DFT results

- bare Rh(111), surface Rh atom (bonded to 9 Rh, and to F of the adsorbate; 0.1 Å above the adsorbate-free surface's top heavy atom; one of 4 alike) beside intact adsorbed MoF6, coverage 1.01 per nm²: r2SCAN ΔSCF on r2SCAN+rVV10 geometries (remark: its lab check passed, but had no case like this) binding energy E<sub>b</sub> of the rhodium 3d5/2 level with respect to the Fermi energy after calibration to one experimental line 306.92 eV, Rh 3d5/2 BE shift from the substrate signal -0.30 eV, initial-state component of the Rh 3d5/2 binding energy shift with respect to the substrate line -0.33 eV, ΔBE_final(Rh 3d5/2) vs. substrate peak 0.03 eV